DFT results

mBEEF predicts that W2CuAl5 [P4/mmm] (remark: doubtful: it includes the strain energy of another functional's geometry) has a formation energy from the elements of -0.17 eV/atom.
HSE06 hybrid DFT predicts that BaAuSi [Pmma] has a calculated VBM–CBM gap of 0.00 eV.
TM gives Rb2TlInO4 [P2/m] ((010) biaxial strain, ε = +2%) an average volume per atom of 16.6 Å³/atom.
SCAN+rVV10 predicts that NaBiSn2O6 [Imm2] has a hole effective mass (harmonic mean over directions) of 2.126 m_0.
rMS-RPBEl predicts that ordered Nb4Mo0.5W0.5 [P-1] (remark: doubtful: it includes the strain energy of another functional's geometry) has a formation energy referenced to the I4/m phases of Nb4Mo and Nb4W of 0.258 meV/atom.
r2SCAN meta-GGA gives BeHgZnTe3 [Imm2] an electron effective mass of 0.11 m_0.
PET-OMat-S+D3(BJ) (machine-learned potential) gives BaCaPCl [R3m] a Voigt–Reuss–Hill shear modulus of 17.93 GPa, an E_VRH of 45.60 GPa, an elastic constant C11 of 61.58 GPa, an elastic constant C12 of 23.71 GPa, an elastic constant C13 of 21.10 GPa and an elastic constant C33 of 47.48 GPa.
r2SCAN meta-GGA predicts that Ta3TiRh2 [P4mm] has a crystal density of 13.50 g/cm3, a mean NN distance of 2.743 Å, a lattice parameter a of 3.184 Å, a cell parameter along the c axis of 9.662 Å and a Ta-site bond distance averaged over the first neighbor shell of 2.943 Å.